Computed values

| crystal | symmetry | case | method | remark | result |
|---|---|---|---|---|---|
| ZnNi<sub>2</sub>V | P4/mmm, #123 | at the lattice parameters of VRu<sub>2</sub>Zn | PBEsol+SOC | - | density of states within about 0.2 eV of the Fermi energy 1.138 states/eV per atom; maximum spin magnetic moment on a single atom 0.945 Bohr magnetons; largest absolute orbital contribution to an atom's magnetic moment 0.018 Bohr magnetons |
| AuTi<sub>3</sub>N | Pm-3m, #221 | under biaxial strain of +3% in the (001) plane | r2SCAN | - | density of states within about 0.2 eV of the Fermi energy 0.570 states/eV per atom; near-E<sub>F</sub> spin polarization 42.17 %; maximum spin magnetic moment on a single atom 0.320 Bohr magnetons; E<sub>strain</sub> 20.38 meV per atom; average in-plane stress (tensile positive) 8.815 GPa |
| SrRhGa | P4/nmm | +1.5% biaxial strain in the (001) plane | HSE06 | - | density of states within about 0.2 eV of the Fermi energy 0.146 states/eV per atom; E<sub>strain</sub> 4.591 meV per atom; average in-plane stress (tensile positive) 2.097 GPa |
| Cu<sub>2</sub>AgTa | P4/mmm, #123 | - | rSCAN | - | density of states within about 0.2 eV of the Fermi energy 0.628 states/eV per atom; mean magnitude of the group velocity on the Fermi surface 4.980 10⁵ m/s |
| Hf2S | P63/mmc | +2.4% biaxial strain in the (10-10) plane, other dimensions held | HSE12s+SOC | doubtful | density of states within about 0.2 eV of the Fermi energy 0.420 states/eV per atom |
| B2 nickel monoaluminide | - | sheared by +1.5% between the [110] and [001] axes | WC | - | density of states within about 0.2 eV of the Fermi energy 0.414 states/eV per atom; mean magnitude of the group velocity on the Fermi surface 7.002 10⁵ m/s |
| L12 PdCu3 | Pm-3m | - | r2SCAN-L | - | density of states within about 0.2 eV of the Fermi energy 0.380 states/eV per atom; mean magnitude of the group velocity on the Fermi surface 6.981 10⁵ m/s |
| RhIrRuW | Pmmm, #47 | - | HSE06 | - | density of states within about 0.2 eV of the Fermi energy 0.306 states/eV per atom; mean magnitude of the group velocity on the Fermi surface 7.315 10⁵ m/s; Voigt–Reuss–Hill shear modulus 237.8 GPa; Young's modulus E in the Hill approximation 585.4 GPa; polycrystalline Poisson's ratio ν (Hill average) 0.231; aggregate compressional wave velocity V<sub>P</sub> 6.282 km/s |
| Ti<sub>2</sub>Hf<sub>2</sub>N<sub>3</sub> | Imm2, #44 | - | PBEsol | doubtful: the average over energy may be far from the value at the Fermi level itself, and can even change the other way | density of states within about 0.2 eV of the Fermi energy 0.435 states/eV per atom |
| CoReGe | P6<sub>3</sub>/mmc, #194 | - | WC | - | density of states within about 0.2 eV of the Fermi energy 1.313 states/eV per atom |
| Mg3Sc4Hf | P4/mmm | - | rVV10 | - | density of states within about 0.2 eV of the Fermi energy 1.182 states/eV per atom |
| ZnPt<sub>2</sub>TiLa | I-4m2, #119 | under biaxial strain of +2.25% in the (100) plane | HSE06 | - | density of states within about 0.2 eV of the Fermi energy 0.714 states/eV per atom; E<sub>strain</sub> 6.503 meV per atom; average in-plane stress (tensile positive) 2.203 GPa |